Calculated properties

When a surface Ti atom (bonded to 5 O, and to O of the adsorbate; 2.5 Å below the adsorbate-free surface's top heavy atom) beside intact adsorbed HCOOH on chlorinated rutile TiO2(110), with 2.6 terminal Cl and 2.6 bridging Cl per nm² (coverage 0.87 per nm²) is calculated with PBEsol ΔSCF on r2SCAN+rVV10 geometries (remark: its lab check passed, but had no case like this; its calibration, in a metal, may not carry over; less sure, as electrons probably drifted into a level that the hole pulls down; less sure for a transition metal in a compound), the E_B(Ti 2p3/2) (adsorbate-free surface E_vac = 0, calibrated to one experimental line) is 463.96 eV.
We ran HISS on C substituting for O adjacent to Sn substituting for Hf in m-hafnium oxide (O site, CN = 3 (Hf), d_avg = 2.08 Å, M = 1 μB (q = +1), 2 μB (q = 0)) (remark: one charge is never the lowest (negative U); the spin is unsure; this method missed its lab check) and found that its charge-state transition level (0/+1) referenced to the VBM is 3.56 eV and its donor ionization energy (0/+1) is 3.02 eV.
When interstitial Zn in alpha-Ga2O3 [R-3c] (charge +2, no free-carrier scattering, 1e20 defects/cm³, averaged over directions) is calculated with r2SCAN + T-matrix and Boltzmann transport (remark: this method missed its lab check on dopants that give free carriers; the defect's scattering is probably a little low), the relative decrease in lattice thermal conductivity κ_L at 300 K is 20 % and the Δ(1/κ) at 300 K is 15 m K/kW.
We ran r²SCAN on silicon impurity atoms dissolved in tungsten [Pm-3n] (remark: this method missed its lab check on differences between solutes) and found that its equilibrium vacancy-mechanism diffusion activation energy Q, measured from its lowest-energy site is 6.28 eV.
When the reaction O-Ti(OEt)3* + H → O-Ti(OEt)2* + EtOH (ligand's removal by a hydrogen atom; following O-H* + Ti(OEt)4 → O-Ti(OEt)3* + EtOH; the grafted Ti is bonded to one O of the surface) on α-cristobalite SiO2(101) with 4.9 single silanols per nm² (1.63 nm² cell) is calculated with r2SCAN+rVV10, the TS bond length of the new H-O bond is 1.43 angstrom, the TS bond length of the scissile Ti-O bond is 1.95 angstrom and the saddle-point imaginary-mode frequency (lower bound) is 816 cm^-1.
We ran r2SCAN+rVV10 on AlMe2(OiPr) adsorbed on Si(111), with one CH3 on each top Si atom (molecular adsorption, coverage 0.87 nm⁻²) and found that its slab deformation energy is 0.01 eV, its deformation energy of the adsorbate is 0.06 eV, its E_int between the deformed adsorbate and surface is -0.59 eV and its dispersion component of the adsorption energy from the nonlocal correlation functional is -0.36 eV.
We ran PBEsol on wurtzite ZnS with Cd on 50% of the cation sites (stress-free, one quasi-random Zn24Cd24S48 cell) (remark: the same calculation in HSE06 missed its lab check) and found that its calculated band gap (counting any defect levels) is 1.5 eV.
When S diffusion along the Σ3 (112)[1-10] symmetric tilt grain boundary in bcc Mo is calculated with PBEsol (remark: the same calculation in r2SCAN missed its lab check), the energy change on segregation from the lowest-energy site in bulk Mo (negative if energetically favourable) is -0.53 eV.
When dissolved K in TiSi2 [Fddd] (rich limits set by the pure elements or spontaneous vacancies, ignoring other compounds) is calculated with optB86b-vdW on r2SCAN geometries (remark: the same calculation in r2SCAN missed its lab check), the equilibrium activation energy for diffusion by the Si vacancy mechanism, relative to its most stable site (Ti-rich limit) is 1.97 eV and the activation energy for Si-vacancy-mediated diffusion at equilibrium under Si-rich conditions, referenced to the most stable site is 2.80 eV.
When Se substituting for Te in Bi3SbTe6 [R-3m] (ordered compound, not a random alloy, Wyckoff site 3a, 6 × Bi at d_avg = 3.26 Å, Δμ_i = 0 for every element i (relative to the pure element)) is calculated with rev-vdW-DF2 with HSE06 band edges (remark: not checked against measurements), the defect formation energy E^f for a mid-gap Fermi level is -0.26 eV and the stable charge state q at midgap E_F is 0.00 e.
When an O atom (bonded to 3 Ga; 3.25 Å from the defect) at interstitial H (charge -1; as a hydroxyl; nearest metals Zn at 2.4 Å, Zn at 2.5 Å, Ga at 2.6 Å, Ga at 2.8 Å and Zn at 3.0 Å) in amorphous Ga-Zn-O with Ga:Zn = 1:1 is calculated with HSE06 on r2SCAN geometries (remark: such values missed their lab check; a learned potential made the glass; metals trap two of the electrons; includes a lasting rearrangement of the glass), the ¹⁷O quadrupole coupling constant (C_Q) is 6.38 MHz.
We ran DD-PBE0 on HSE06 geometries on Rh substituting for Zn in wurtzite zinc oxide [P6_3mc] (charge +2, spin 1/2, about Cs symmetry, nucleus: Zn with 4 O at 1.94 to 2.06 Å, 3.42 Å from the atom with the most spin, mean of 2 alike) and found that its zinc-67 nuclear quadrupole coupling constant (NQCC) is 22.0 MHz and its atomic spin population (Voronoi partitioning) is 0.004 electrons.
We ran r2SCAN ΔSCF on r2SCAN+rVV10 geometries on a C atom (in C12H31MoN4; bonded to N and 3 C; one of 2 alike) of reacted Mo(NtBu)2(NMe2)2 (turned into C12H31MoN4 (with H from the slab, on O)) on a-Al2O3 with OH coverage of 7.2 nm⁻² (coverage 0.45 × 10¹⁴ cm⁻²) (remark: not checked against measurements; one small patch, and a learned potential made the glass; the surface is metastable, as it has a lower form; other products may be lower) and found that its core-level C 1s binding-energy shift (relative to C bonded to N and 3 C in gaseous Mo(NtBu)2(NMe2)2) is 0.50 eV, its initial-state part of the C 1s shift (relative to C bonded to N and 3 C in gaseous Mo(NtBu)2(NMe2)2) is 0.98 eV and its final-state (screening) part of the C 1s shift (relative to C bonded to N and 3 C in gaseous Mo(NtBu)2(NMe2)2) is -0.48 eV.
When Nb7B4C4 [Immm] (structure optimized with r2SCAN, axes chosen so that c > b > a) is calculated with r2SCAN+SOC, the ballistic-limit conductance per cross-sectional area, current crossing the (111) plane is 0.425 ×10¹⁵ S/m².
We ran RPBE on rescaled r2SCAN geometries on a free-standing 0.6 nm diameter [010] nanowire of Cu3Al [Pmmn] (with the a axis shorter than b, 12 atoms per repeat, as Al3Cu9, 300 K, current along the wire) (remark: not checked against measurements; partly reconstructed from the ideal cut) and found that its ballistic conductance at -0.2 eV relative to the Fermi level is 3.42 G₀, its ballistic conductance at -0.1 eV relative to the Fermi level is 4.08 G₀, its ballistic conductance at +0.1 eV relative to the Fermi level is 4.25 G₀ and its ballistic conductance at +0.2 eV relative to the Fermi level is 5.63 G₀.
We ran r²SCAN on a Ga atom (neighbours O at 1.83, 1.85, 1.85 and 1.95 Å; nearest metal Ga at 3.07 Å) in amorphous In-Ga-Zn oxide (In:Ga:Zn = 1:4:1) (defect-free, quenched sample 7) (remark: not checked against measurements; a learned potential made the glass) and found that its initial-state contribution to the Ga 1s binding energy shift from the average over Ga atoms in the defect-free film is 0.35 eV.
When an In atom (with a share of the trapped electrons; neighbours O at 2.12, 2.21, 2.26, 2.31 and 2.48 Å; nearest metal Ga at 2.77 Å; 2.0 Å from the defect) at an O vacancy (charge 0; the missing O was bonded to 2 In and 1 Ga; nearest metals Ga at 1.6 Å, In at 2.0 Å, In at 2.6 Å, In at 3.1 Å and In at 3.4 Å) in amorphous In-Ga-O with In:Ga = 2:1 is calculated with HSE06 on r2SCAN geometries (remark: such values missed their lab check, which had only other elements; a learned potential made the glass; the sign means little, as η is near 1), the ¹¹⁵In nuclear quadrupole coupling constant (C_Q) is -66 MHz and the asymmetry parameter of the nuclear quadrupole interaction is 0.94.
When the gas-phase dissociative ionization e⁻ + Bi(NMe2)3 → Bi(NMe2)2⁺ + NMe2 + 2 e⁻ is calculated with CCSD(T)//ωB97X-D3(BJ) (remark: not checked against measurements), the reaction threshold energy from thermochemistry at 0 K is 8.06 eV.
When an O vacancy near the Si4O5N2-on-Si(001) interface after Cl addition to the defect (0.3 Å into the a-Si4O5N2 from interface 1) is calculated with HISS (remark: one site in one model; the passivant doesn't stay bonded at the defect; its depth differs with its charge; the same calculation in HSE06 missed its lab check), the (0/-1) charge transition level above the Si VBM is 1.13 eV.
When an O atom (bonded to 4 In; 3.52 Å from the defect) at an O vacancy holding one H (charge +1; as H on metal; the missing O was bonded to 1 In and 2 Ga; nearest metals Ga at 1.7 Å, Ga at 2.2 Å, In at 2.3 Å, In at 3.0 Å and Zn at 3.4 Å) in amorphous In-Ga-Zn-O (In:Ga:Zn = 2:1:1) is calculated with r²SCAN (remark: not checked against measurements; a learned potential made the glass; without the cell's charged background, about 0.2 eV higher per unit of positive charge; with the core hole its sign may differ), the initial-state contribution to the O 1s binding energy shift from the average over O atoms in the defect-free film is 0.18 eV and the ΔE_B(O 1s, initial state) with respect to the same site in the defect-free cell is -0.08 eV.
When a Zn atom (bonded to 5 O at 2.03 to 2.25 Å) (the lower in coupling of 2 such) in amorphous In-Zn-O with In:Zn = 2:1 (pristine structure from quench run 5) is calculated with LAK on r2SCAN geometries (remark: such values missed their lab check; a learned potential made the glass), the zinc-67 quadrupolar coupling C_Q is 15.2 MHz.
We ran PBEsol on Ir diffusion along the coincidence interface of Rh(111) with Al-terminated α-Al2O3(0001) (matched at 3:1 surface cells, rotated by 30°, Al2O3 strained by -2.2% and -2.2%) (remark: the same calculation in r2SCAN missed its lab check; an idealized interface; the cell's two interfaces act on each other across the thin layer) and found that its energy change on segregation from the lowest-energy site in bulk Rh (negative if energetically favourable) is -0.04 eV.
We ran TASK on r2SCAN geometries on AlN (P63mc) with Ge on 1.39% of the Al sites (6.7×10²⁰ cm⁻³) (periodic array of neutral dopants, at the undoped r2SCAN lattice, no spin-orbit coupling) (remark: not checked against measurements) and found that its calculated ⟨E⟩ − E_v of the majority-spin impurity band in the bandgap is 4.25 eV, its calculated bottom of the majority-spin impurity band in the band gap, measured from the valence band maximum is 4.18 eV, its calculated majority-spin in-gap impurity band maximum above the valence band edge is 4.28 eV, its occupation of the spin-up (majority) impurity band in the bandgap is 100 %, its fraction of the majority-spin in-gap impurity band localized on Ge is 36 % and its contribution from the neighbours of Ge to the impurity band in the band gap (majority spin) is 51 %.
When vanadium interstitial in amorphous MoN (atom relaxed after insertion at the largest voids, unweighted mean over sites) is calculated with r²SCAN (remark: a learned potential made the glass), the Bader effective charge of V at its stable site, positive for electron loss is 1.55 e, the atomic volume of V at its relaxed site from Bader analysis is 8.3 Å³, the on-site magnetic moment of vanadium in its relaxed configuration is 0.5 Bohr magnetons and the equilibrium distance between V and the closest atom is 1.94 angstrom.